Computed values

At the LDA level, HfPd6Ti [P4/mmm, no. 123] (SL with (m, n) = (1, 1)) shows a density of states within about 0.4 eV of the Fermi level of 0.738 states/eV per atom.
According to r2SCAN, RhSbTa6 [P-4m2, no. 115] (SL with (m, n) = (2, 2)) has a density of states within about 0.4 eV of the Fermi level of 0.695 states/eV per atom.
According to r2SCAN-L, BaMg2AuZn [I4mm] has a density of states within about 0.4 eV of the Fermi level of 0.655 states/eV per atom.
At the AM05 level, CdHgS2 [P4/mmm] (3 + 3 superlattice) shows a density of states within about 0.4 eV of the Fermi level of 0.335 states/eV per atom.
At the LDA level, orthorhombic BCr shows a density of states within about 0.4 eV of the Fermi level of 0.705 states/eV per atom.
According to r2SCAN, GeNi [P6/mmm, no. 191] has a density of states within about 0.4 eV of the Fermi level of 0.590 states/eV per atom.
According to PBEsol, GaSi2Y [P4/mmm, no. 123] has a density of states within about 0.4 eV of the Fermi level of 0.386 states/eV per atom, a shear modulus (Hill average) of 43.26 GPa, a Young's modulus (Hill average) of 111.4 GPa, an elastic constant C11 of 131.8 GPa, an elastic constant C12 of 62.03 GPa and an elastic constant C13 of 69.00 GPa.
At the mBEEF level, Ba2Ca2CdMg3 [Fmmm, no. 69] (SL with (m, n) = (1, 1)) shows a density of states within about 0.4 eV of the Fermi level of 0.823 states/eV per atom.
According to r2SCAN, Ag2BaPd [Cmcm, no. 63] has a density of states within about 0.4 eV of the Fermi level of 0.369 states/eV per atom.
At the LDA level, AuCuGe2La [I-4m2, no. 119] shows a density of states within about 0.4 eV of the Fermi level of 0.280 states/eV per atom.
According to LAK, HfSi4TiZr2 [Pm, no. 6] (SL with (m, n) = (1, 1)) has a density of states within about 0.4 eV of the Fermi level of 0.299 states/eV per atom.
According to OFR2, Sc2NiPd [P4/mmm] (4 + 4 superlattice) has a density of states within about 0.4 eV of the Fermi level of 0.677 states/eV per atom.
At the HSE06 level, Ta4VW [Pmmm] (2 + 2 superlattice) shows a density of states within about 0.4 eV of the Fermi level of 0.961 states/eV per atom.
According to HSE06, orthorhombic NiSiTi has a density of states within about 0.4 eV of the Fermi level of 0.222 states/eV per atom.
At the r2SCAN level, IrCd2Sn2 [P4/nbm] (2 + 2 superlattice) shows a density of states within about 0.4 eV of the Fermi level of 0.479 states/eV per atom.
According to PBEsol, Al3Cu2Sc [P6/mmm, no. 191] has a density of states within about 0.4 eV of the Fermi level of 0.309 states/eV per atom.
According to LDA, BrI5Ti2 [Amm2, no. 38] has a density of states within about 0.4 eV of the Fermi level of 0.942 states/eV per atom.
According to HSE06, Ag3Mg3Pt2 [R-3m, no. 166] (SL with (m, n) = (1, 1)) has a density of states within about 0.4 eV of the Fermi level of 0.305 states/eV per atom.
According to rev-vdW-DF2, NbSTa [P4mm, no. 99] (SL with (m, n) = (1, 1)) has a density of states within about 0.4 eV of the Fermi level of 0.550 states/eV per atom.
According to HSE06, BCCoSc [Pmm2, no. 25] (SL with (m, n) = (3, 3)) has a density of states within about 0.4 eV of the Fermi level of 0.305 states/eV per atom.
At the HISS level, AgAu [Pmma] (1 + 1 superlattice) (remark: doubtful: the k-mesh, or the interpolation on it, may be too coarse) shows a density of states within about 0.4 eV of the Fermi level of 0.202 states/eV per atom.
At the LDA (VWN) level, Nb3Te [Pm-3n, no. 223] shows a density of states within about 0.4 eV of the Fermi level of 0.540 states/eV per atom.
At the r2SCAN level, Ge4NiPt [P2/m, no. 10] (SL with (m, n) = (1, 1)) shows a density of states within about 0.4 eV of the Fermi level of 0.365 states/eV per atom.
According to rMS-RPBEl, AlRe2V2W [Imm2, no. 44] (SL with (m, n) = (1, 1)) has a density of states within about 0.4 eV of the Fermi level of 0.604 states/eV per atom.